First-principles data

Pt<sub>4</sub>NiAu (P4/mmm), neutral v<sub>Ni</sub> center, 24-atom host supercell, chemical potentials taken from the elemental phases; SevenNet-0 (machine-learned potential); formation energy: 0.71 eV